Computed values

compound & system & method & remark & absolute height of the 1st of 2 peaks in the oxygen K-edge absorption spectrum [Mb] & O K-edge absorption cross section at the 2nd of 2 peaks [Mb] \\
\hline
a-InGaZnO$_{4}$ & O atom (neighbours Ga at 1.87 Å (which has 4 O), In at 2.16 Å (5 O), Zn at 2.26 Å (5 O), In at 2.34 Å (5 O); 2.39 Å from the defect) at an O vacancy (charge +2; the missing O was bonded to 3 In and 1 Zn; nearest metals Zn at 1.7 Å, In at 2.2 Å, In at 2.3 Å, Ga at 3.1 Å and Ga at 3.3 Å), broadening = 1 eV, energy calibrated to expt. ZnO peak & LAK with a full core hole on r2SCAN geometries & not checked against measurements; a learned potential made the glass; includes a lasting rearrangement of the glass & 1.09 & 0.95 \\